Computed values

When fcc Cu(111) roughened by a two-layer-high mound of about one monolayer of its own atoms (89 Å² surface cell) is calculated with r2SCAN meta-GGA (remark: not checked against measurements), the fraction of reflected electrons that keep their in-plane wavevector is 0.24 and the fraction of electrons reflected into another band is 0.00.
When hcp Ru(11-20) with one adsorbed Cl atom per cell (80 Å² surface cell) is calculated with r2SCAN meta-GGA (remark: not checked against measurements), the fraction of reflected electrons that keep their in-plane wavevector is 0.75 and the fraction of electrons reflected into another band is 0.49.
When Si-terminated fluorite NiSi2(111) with 8.0 C atoms per nm², deposited at random and annealed (mean of 2 samples, cut with its top layer 0.78 Å above the next (Ni) layer, 151 Å² surface cell) is calculated with r2SCAN meta-GGA (remark: not checked against measurements), the fraction of reflected electrons that keep their in-plane wavevector is 0.56 and the fraction of electrons reflected into another band is 0.38.
When D022 Al3Hf(112) with one adsorbed O atom per cell (surface cell area 116 Å²) is calculated with r2SCAN meta-GGA (remark: not checked against measurements), the fraction of reflected electrons that keep their in-plane wavevector is 0.69 and the fraction of electrons reflected into another band is 0.27.
We ran r2SCAN meta-GGA on fcc Rh(100) with 7.8 F atoms per nm², deposited at random and annealed (mean of 2 samples, 116 Å² surface cell) (remark: not checked against measurements) and found that its fraction of reflected electrons that keep their in-plane wavevector is 0.34 and its fraction of electrons reflected into another band is 0.49.
We ran r2SCAN meta-GGA on Al-terminated θ-CuAl2(110) under a thin melt-quenched SiC layer (layer of 44 atoms per nm², mean of 2 samples, cut with its top layer 1.35 Å above the next (Al) layer, termination variant 1, 163 Å² surface cell) (remark: not checked against measurements; a learned potential made the layer) and found that its fraction of reflected electrons that keep their in-plane wavevector is 0.30 and its fraction of electrons reflected into another band is 0.48.
When body-centred cubic molybdenum (100) substrate with a thin melt-quenched SiC coating (layer areal density 44 atoms/nm², average of 2 samples, 159 Å² in-plane cell) is calculated with r2SCAN meta-GGA (remark: not checked against measurements; a learned potential made the layer; the bare face reconstructs in this cell), the fraction of reflected electrons that keep their in-plane wavevector is 0.59 and the fraction of electrons reflected into another band is 0.33.
We ran r2SCAN meta-GGA on MnP-type NiSi(010) under a monolayer of hexagonal BN (114 Å² surface cell) (remark: not checked against measurements) and found that its fraction of reflected electrons that keep their in-plane wavevector is 1 and its fraction of electrons reflected into another band is 0.19.
When CsCl-type RuSi(110) under a thin melt-quenched TiN layer (layer of 44 atoms per nm², mean of 2 samples, 96 Å² surface cell) is calculated with r2SCAN meta-GGA (remark: not checked against measurements; a learned potential made the layer; so thin a layer can crystallize, which makes the result depend on the cell; a wider cell would probably scatter more), the fraction of reflected electrons that keep their in-plane wavevector is 0.76 and the fraction of electrons reflected into another band is 0.25.
When Si-terminated fluorite NiSi2(111) under a thin melt-quenched Si3N4 layer (capping layer with 51 atoms per nm², sample mean (N = 2), cut leaving 0.78 Å from the top plane to the (Ni) plane just below, surface cell A = 151 Å²) is calculated with r2SCAN meta-GGA (remark: not checked against measurements; a learned potential made the layer), the fraction of reflected electrons that keep their in-plane wavevector is 0.56 and the fraction of electrons reflected into another band is 0.39.
We ran r2SCAN meta-GGA on atomic fluorine on the silicon-terminated (001) facet of NiSi in the MnP structure (one adatom per cell) (cleaved so that the top layer lies 0.59 Å above the next layer, (Ni), surface cell of 103 Å²) (remark: not checked against measurements; the bare face reconstructs in this cell) and found that its fraction of reflected electrons that keep their in-plane wavevector is 0.72 and its fraction of electrons reflected into another band is 0.30.
When a (110) face of ScAl in the CsCl structure carrying 0.5 monolayer of its constituent atoms distributed randomly over lattice sites (averaged over 2 configurations, surface cell area 128 Å²) is calculated with r2SCAN meta-GGA (remark: not checked against measurements; the bare face reconstructs in this cell), the fraction of reflected electrons that keep their in-plane wavevector is 0.56 and the fraction of electrons reflected into another band is 0.26.
We ran r2SCAN meta-GGA on a single hydrogen adatom per cell on the (111) face of L12-phase Al₃Li (surface cell area 111 Å²) (remark: not checked against measurements) and found that its fraction of reflected electrons that keep their in-plane wavevector is 0.81 and its fraction of electrons reflected into another band is 0.37.
We ran r2SCAN meta-GGA on CsCl-structured IrAl(110) with a thin TaN capping layer made by melt-quenching (layer areal density 43 atoms/nm², average of 2 samples, 101 Å² in-plane cell) (remark: not checked against measurements; a learned potential made the layer; a wider cell would probably scatter more) and found that its fraction of reflected electrons that keep their in-plane wavevector is 0.84 and its fraction of electrons reflected into another band is 0.07.
We ran r2SCAN meta-GGA on face-centered cubic Ir(111) with one adsorbed Si atom in each surface cell (surface cell area 102 Å²) (remark: not checked against measurements) and found that its fraction of reflected electrons that keep their in-plane wavevector is 0.66 and its fraction of electrons reflected into another band is 0.42.
We ran r2SCAN meta-GGA on D513 Ni2Al3(11-20) with one adsorbed N atom per cell (surface cell area 135 Å²) (remark: not checked against measurements) and found that its fraction of reflected electrons that keep their in-plane wavevector is 0.74 and its fraction of electrons reflected into another band is 0.26.
When Os₂Al₃-type Ru₂Al₃(110) with one C adatom per surface cell (surface cell area 155 Å²) is calculated with r2SCAN meta-GGA (remark: not checked against measurements), the fraction of reflected electrons that keep their in-plane wavevector is 0.72 and the fraction of electrons reflected into another band is 0.38.
When atomic chlorine on cubic fluorite PtAl₂(110) at a coverage of one adatom per cell (surface cell area 148 Å²) is calculated with r2SCAN meta-GGA (remark: not checked against measurements), the fraction of reflected electrons that keep their in-plane wavevector is 0.87 and the fraction of electrons reflected into another band is 0.24.
We ran r2SCAN meta-GGA on bcc W(100) roughened by a compact island of about half a monolayer of its own atoms (surface cell area 161 Å²) (remark: not checked against measurements; the bare face reconstructs in this cell) and found that its fraction of reflected electrons that keep their in-plane wavevector is 0.36 and its fraction of electrons reflected into another band is 0.41.
We ran r2SCAN meta-GGA on MnP-type PdSi(010) with one N adatom per surface cell (surface cell area 137 Å²) (remark: not checked against measurements) and found that its fraction of reflected electrons that keep their in-plane wavevector is 0.61 and its fraction of electrons reflected into another band is 0.52.
We ran r2SCAN meta-GGA on bcc Mo(100) roughened by 0.5 monolayer of its own atoms on random lattice sites and then under a thin melt-quenched MoO3 layer (layer areal density 43 atoms/nm², average of 2 samples, 159 Å² in-plane cell) (remark: not checked against measurements; a learned potential made the layer; the bare face reconstructs in this cell; a lower electronic state was found but not used) and found that its fraction of reflected electrons that keep their in-plane wavevector is 0.43 and its fraction of electrons reflected into another band is 0.38.
We ran r2SCAN meta-GGA on CsCl-type RuAl(110) roughened by 0.5 monolayer of its own atoms on random lattice sites (mean of 2 samples, 101 Å² surface cell) (remark: not checked against measurements; a lower electronic state was found but not used) and found that its fraction of reflected electrons that keep their in-plane wavevector is 0.36 and its fraction of electrons reflected into another band is 0.45.
When bcc Mo(110) under a thin melt-quenched Ru layer (layer areal density 28 atoms/nm², average of 2 samples, 112 Å² in-plane cell) is calculated with r2SCAN meta-GGA (remark: not checked against measurements; a learned potential made the layer; so thin a layer can crystallize, which makes the result depend on the cell; the samples are probably one ordered structure), the fraction of reflected electrons that keep their in-plane wavevector is 0.57 and the fraction of electrons reflected into another band is 0.19.
We ran r2SCAN meta-GGA on fcc Ir(100) with a thin melt-quenched SiO₂ overlayer (layer areal density 38 atoms/nm², average of 2 samples, 118 Å² in-plane cell) (remark: not checked against measurements; a learned potential made the layer) and found that its fraction of reflected electrons that keep their in-plane wavevector is 0.46 and its fraction of electrons reflected into another band is 0.40.